Simulation summary

Within HSE06, a neutral rhodium vacancy (VRh) in hexagonal Rh6In3B2Sn2 (space group P-62m, #189) (simulation box of 26 atoms) is found to have a D(E) averaged from about 0.4 eV below to about 0.4 eV above EF of 0.290 states/eV per atom.

A neutral La vacancy (18-fold site) in La3Ag5Zn6 (space group C2/m) (28-atom cell) was studied in r²SCAN, where its D(E) averaged from about 0.4 eV below to about 0.4 eV above EF equals 0.526 states/eV per atom.

Within r²SCAN, a neutral nickel-on-zirconium antisite (NiZr) (site 3 of 3) in triclinic Zr5Ni2 (space group P-1, #2) (simulation box of 28 atoms) is found to have a D(E) averaged from about 0.4 eV below to about 0.4 eV above EF of 1.042 states/eV per atom.

Within r²SCAN+D3(BJ), triclinic SnPtTa4S12 (space group P-1, #2) is found to have a D(E) averaged from about 0.4 eV below to about 0.4 eV above EF of 0.196 states/eV per atom and a PtTa2S6–SnTa2S6 mixing energy (C2/m endmembers as reference) of 15.46 meV per atom.

Within PBEsol, substitutional phosphorus on the oxygen site (PO) (4-fold site) in monoclinic Cu2WO5 (space group C2/m, #12) (1/20 substitution) is found to have a D(E) averaged from about 0.4 eV below to about 0.4 eV above EF of 0.242 states/eV per atom, a spin polarisation in the vicinity of the Fermi level of -13.37 %, a net spin magnetic moment per cell of 2.976 μB and a largest local magnetic moment (spin contribution) of 0.525 μB.

A neutral tungsten vacancy (VW) (6-fold site) in trigonal Ta2WAlC2 (space group P3m1, #156) (simulation box of 48 atoms) was studied in PBEsol, where its D(E) averaged from about 0.4 eV below to about 0.4 eV above EF equals 0.281 states/eV per atom.

trigonal Ti2TaRu6Al3 (space group P-3m1, #164) was studied in HSE06, where its D(E) averaged from about 0.4 eV below to about 0.4 eV above EF equals 0.545 states/eV per atom.

Within PBEsol, substitutional barium on the strontium site (BaSr) in hexagonal SrHg3 (space group P63/mmc, #194) (1/6 substitution) is found to have a D(E) averaged from about 0.4 eV below to about 0.4 eV above EF of 0.530 states/eV per atom.

Within PBEsol, Sb substituting for Al in B2 RuAl (space group Pm-3m) (12.5% Sb) (remark: doubtful) is found to have a D(E) averaged from about 0.4 eV below to about 0.4 eV above EF of 0.606 states/eV per atom.

Within r²SCAN, a neutral silicon-on-silver antisite (SiAg) in tetragonal YAg2Si2 (space group I4/mmm, #139) (simulation box of 25 atoms) is found to have a D(E) averaged from about 0.4 eV below to about 0.4 eV above EF of 0.275 states/eV per atom.

Within r²SCAN, monoclinic ZrNi5Zn7 (space group C2, #5) is found to have a D(E) averaged from about 0.4 eV below to about 0.4 eV above EF of 0.540 states/eV per atom.

Substitutional ruthenium on the copper site (RuCu) (site 2 of 2) in famatinite-type Cu3AsSe4 (1/12 substitution) was studied in PBEsol, where its D(E) averaged from about 0.4 eV below to about 0.4 eV above EF equals 0.408 states/eV per atom.